DFT results

Experimentally, Fe2O3 (R-3c) has a shear modulus of 91 GPa. Experimentally, Fe2O3 (hematite, R-3c) has a Young's modulus of 275 GPa. We ran r2SCAN+U on Rh2O3(II)-type Fe2O3 and found that its elastic shear modulus is 96 GPa and its E-modulus is 250 GPa.

When YBeScO4 (Pnma) (compare: mixture) is calculated with RPBE against the same mixture, the energy above the competing-phase mixture (RPBE) is 13 meV/atom.